When an O atom (of a hydroxyl; neighbours Ga at 1.90 Å (which has 5 O), Ga at 2.04 Å (6 O); H at 1.000 Å; 1.0 Å from the defect) at interstitial H (charge -1; as a hydroxyl; nearest metals Ga at 2.4 Å, Ga at 2.4 Å, Ga at 2.6 Å, Ga at 2.6 Å and Ga at 2.6 Å) in amorphous form of Ga2O3 is calculated with LAK on r2SCAN geometries (remark: such values missed their lab check; a learned potential made the glass; metals trap two of the electrons; includes a lasting rearrangement of the glass), the ¹⁷O quadrupole coupling C_Q (eQV_zz/h) is -4.14 MHz and the quadrupolar asymmetry parameter ηQ is 0.29.
When the reaction Sc* + F* + H2O(g) → Sc(OH)* + HF(g) at a top Sc atom (originally bonded to 5 F) on ScF3(100) at its fivefold site (1.62 nm² cell) is calculated with ωB97M-V//r2SCAN+rVV10 (remark: not checked against measurements; includes a rearrangement of the surface), the reaction energy ΔE for taking up the ligand is 0.36 eV.
When Ga-site Ca next to Ga-site Sc (CaGa–ScGa) in wurtzite gallium nitride (No. 186) (charge state +1, S = 1, approximately Cs symmetry) is calculated with HSE06, the net unpaired spin on all calcium atoms combined is 0.09 electrons, the net unpaired spin on all gallium atoms combined is -0.05 electrons, the net unpaired spin on all nitrogen atoms combined is 1.96 electrons and the net unpaired spin on all scandium atoms combined is 0.00 electrons.
We ran harmonic transition-state theory on RPBE//rev-vdW-DF2 on the reaction Hf(CH3O)(MeCp)2N* + H* → Hf(MeCp)2N* + CH3OH* on Hf/N-terminated HfN(100) (remark: an adsorbate's ring lies on the surface, and has nearly left its metal; a much lower path may exist) and found that its log10 of the reverse rate coefficient in s⁻¹ per surface site at 300 °C, for unit coverages of the reacting species is 0.9.
When a c-HfO2 (100) slab in vacuum (Fm-3m, 6 cation layers) (H2O coverage of 2 per 25 Å² on each side) is calculated with r2SCAN on r2SCAN+rVV10 geometries (remark: the same calculation in r2SCAN+rVV10 missed its lab check; the film left that phase as it relaxed, and what it became depends on the search; the bare film was held to its symmetry), the integral adsorption energy per H2O, starting from the uncovered film (negative for exothermic uptake) is -2.637 eV.
When O diffusing interstitially in zirconium disilicide (ZrSi2) (No. 63) (highest saddle point for diffusion in the (010) plane, O coordinated by 2 Si and 1 Zr) is calculated with r2SCAN, the d_min(O-Si) is 1.65 angstrom, the d_min(O-Zr) is 2.10 angstrom, the distance from O to the nearest ideal Si lattice site is 1.09 angstrom and the O jump distance is 1.34 angstrom.
We ran RPBE on r2SCAN geometries on Al-site Ni (NiAl) in IrAl (No. 221) (remark: not checked against measurements; may not be converged with the cell's size) and found that its Ni impurity formation energy, referenced to bulk Ni and bulk Al is 1.36 eV.
We ran B2GP-PLYP-D3(BJ)//ωB97X-D3(BJ) on the gas-phase dissociative ionization e⁻ + Mo(vtms)(CO)4 → Mo(vtms)(CO)3 + CO⁺ + 2 e⁻ (vtms: vinyltrimethylsilane) (remark: not checked against measurements; a structure keeps a stray imaginary mode) and found that its thermodynamic threshold energy at 0 K is 15.37 eV.
When an In atom (in C4H10In; bonded to 2 C, and to 2 O of the surface) of the adsorbed product of the step O-H* + InEt3 → O-InEt2* + C2H6 on hydroxylated wurtzite ZnO(0001) (5.6 bridging OH/nm²) (surface coverage 0.92 nm⁻²) is calculated with PBEsol ΔSCF on r2SCAN+rVV10 geometries (remark: not checked against measurements; the slab has an unscreened polarization field; the product may have lower forms), the core-level In 3d5/2 binding-energy shift (relative to In bonded to 3 C in gaseous InEt3) is -2.86 eV.
When Si-site Ge next to a vacant Si site (GeSi–VSi) in 4H-silicon carbide (Si(k) and Si(k) sites, total magnetization 2 μ_B (q = -2) and 1 μ_B (q = -3)) is calculated with HSE06 (remark: the spin is unsure; the pair isn't bound at some charges; the carrier changes its orbital on the way; from an extrapolated curve; such barriers missed their lab check, and real ones can be far lower), the classical barrier for electron capture at charge state -2 (configuration-coordinate diagram) is 0.01 eV.
When the adsorbed product of the step Hf-N-H* + TiCl4 → Hf-N-TiCl3* + HCl (earlier: HfCl4 binds at N-H and loses Cl as HCl, then NH3 replaces the grafted group's Cl with NH2, releasing HCl (three times)) on β-Si3N4(0001) surface with 6.0 NH2 and 6.0 NH groups per nm² (surface coverage 0.67 nm⁻²) is calculated with r2SCAN on r2SCAN+rVV10 geometries (remark: the product may have lower forms), the ΔVL on adsorption with respect to the adsorbate-free substrate is 1.84 eV.
We ran HSE06 on r2SCAN geometries on an O atom (bonded to 4 In; 3.06 Å from the defect) at an O vacancy (charge +2; the missing O was bonded to 3 In; nearest metals In at 2.3 Å, In at 2.5 Å, In at 2.8 Å, In at 3.2 Å and In at 3.2 Å) in amorphous In-Zn oxide (In:Zn = 5:1) (remark: such values missed their lab check; a learned potential made the glass; the sign means little, as η is near 1) and found that its ¹⁷O quadrupole coupling C_Q (eQV_zz/h) is 2.39 MHz.
We ran PBE0-D3(BJ)//ωB97X-D3(BJ) on the product complex of the gas-phase abstraction Ir(Me-amd)(CO)2 + NH2 → Ir(CH3NC(CH3)NCH2)(CO)2 + NH3 (doublet; Me-amd: N,N'-dimethylacetamidinate) (remark: not checked against measurements) and found that its enthalpy change from the free reactants at 298 K is -112.7 kJ mol⁻¹.
When C11b WSi2 with Ni substituted on W sites at the (114)[1-10] symmetric tilt grain boundary (lowest-energy site, one solute atom per 0.82 nm²) is calculated with r2SCAN, the smallest Ni-Si spacing around the Ni solute is 2.31 angstrom, the smallest Ni-W spacing around the Ni solute is 2.99 angstrom, the Bader partial charge of the Ni impurity atom is -0.43 e and the Voronoi volume VV of solute Ni is 13.1 Å^3.
When N on O's site next to interstitial Li in alpha-quartz SiO2 (P3221) (charge +1, spin 1/2, about C1 symmetry, nucleus: O with 2 Si at 1.60 to 1.62 Å, 2.67 Å from the atom with the most spin) is calculated with r2SCAN on HSE06 geometries, the quadrupolar coupling constant χ of oxygen-17 is -5.02 MHz and the ∫(ρ↑ − ρ↓) dV over the atom's Voronoi cell is 0.033 electrons.
We ran RPBE on Nb at the Ir/TiN coincidence phase boundary with (111) planes facing each other and Ti-terminated TiN (one solute atom per 1.02 nm², with TiN strained 0.8% and 0.8% to fit a 16:13 surface-cell match at 13.9° rotation) (remark: the same calculation in r2SCAN missed its lab check; an idealized interface, with no sites tried inside the TiN; the conductor would break within itself first) and found that its ΔW_sep per solute atom (Rice-Wang), solute on the Ir fracture surface, negative for embrittlement is -0.42 eV.
We ran ωB97M-V//ωB97X-D3(BJ) on the gas-phase dissociative ionization e⁻ + SbCl2(NEt2) → SbCl2⁺ + NEt2 + 2 e⁻ (remark: not checked against measurements) and found that its thermodynamic threshold energy at 0 K is 10.69 eV.
When a parallel bilayer of MgCl2 on GaS sliding from AbbA BcA to AbbA CaB stacking (sites lettered from the bottom, anions in capitals, strained to a common lattice) is calculated with r2SCAN+rVV10 (remark: not checked against measurements; the shear stress is rough), the peak interlayer shear stress (out of AbbA BcA stacking) is 234 MPa.
When Ti-site Rh (RhTi) in rutile titanium dioxide (charge -1, atom: O with 2 Ti at 1.92 Å and 1 Rh at 2.00 Å, 2.0 Å from the defect) is calculated with r2SCAN ΔSCF (remark: such values missed their lab check), the O 1s core-level shift relative to the perfect crystal is 0.20 eV, the O 1s BE shift due to initial-state effects, relative to the perfect lattice is 0.29 eV and the final-state contribution to the O 1s core-level shift relative to the perfect crystal is -0.09 eV.
When HCOOH* → HCOO* + H* on Rh(111) with 2.5 Me-amd per nm² (1.57 nm² cell, Me-amd: N,N'-dimethylacetamidinate) is calculated with rev-vdW-DF2 (remark: this method missed its lab check on clean surfaces' barriers; any barrier to entering the layer is left out), the TS energy vs. gas-phase reactant is -0.47 eV.
We ran r2SCAN on an O atom (bonded to 2 Ga at 1.79 to 1.83 Å) in amorphous indium gallium oxide with an atomic In:Ga ratio of 1:2 (no defects, quench #6) (remark: such values missed their lab check; a learned potential made the glass) and found that its ¹⁷O quadrupole coupling C_Q (eQV_zz/h) is 5.54 MHz and its quadrupolar asymmetry parameter ηQ is 0.53.
When the breaking of the Si-O bond in a cluster model of SiO2, Si(OSiH3)F2-OSiH3, on reaction with HF2⁻ in the aqueous phase (no explicit water beyond the model, etchant concentration 1 mol·L⁻¹, associative mechanism) is calculated with ωB97M-V/SMD//B3LYP-D4 (remark: this method missed its lab check; the change with temperature is unreliable; with so few waters the barrier may be far off), the Gibbs free energy barrier at 80 °C (largest rise from the reactants or any preceding minimum) is 69.1 kJ mol⁻¹ and the log10(k_Eyring/s⁻¹) per bond at 80 °C with 1 mol/L etchant is 2.7.
We ran HSE06 on Ga-site Mn (MnGa) in ordered Ga0.875Al0.125As (No. 216) (atomically ordered alloy, substitution at the 4a Wyckoff site, 4 neighbouring As atoms, average site–As distance 2.46 Å, atoms exchanged with the pure elements) (remark: a hybrid suits this metal reservoir poorly; not checked against measurements) and found that its formation energy (EF = Eg/2) is 0.04 eV, its most stable charge state with the Fermi level at midgap is -1 e, its formation energy E_f of the defect with charge 0 for a Fermi level at the top of the valence band is 0.50 eV and its formation energy E_f of the defect with charge -1 for a Fermi level at the top of the valence band is 0.78 eV.
We ran r2SCAN with a full core hole on an O atom (neighbours Ga at 1.92 Å (which has 4 O), In at 2.16 Å (4 O), In at 2.37 Å (6 O), Zn at 2.37 Å (4 O); 2.19 Å from the defect) at an O vacancy (charge +2; the missing O was bonded to 1 In and 2 Ga; nearest metals Ga at 1.9 Å, Ga at 2.0 Å, In at 2.6 Å, In at 3.0 Å and Zn at 3.5 Å) in a-InGaZnO4 at a low density of 5.24 g/cm³ (smeared by 1 eV, energy axis anchored to the peak position measured for ZnO) (remark: not checked against measurements; a learned potential made the glass) and found that its σ_peak (O K-edge absorption, 1st of 2 peaks) is 1.21 Mb and its O K-edge XAS peak cross-section (peak 2 of 2) is 0.53 Mb.